Computed values

LC-ωPBE predicts that Cs3NaMoWO8 [P3m1, no. 156] has a transverse sound velocity vt of the polycrystalline aggregate of 1.451 km/s and an elastic Debye temperature θD of 175.3 K.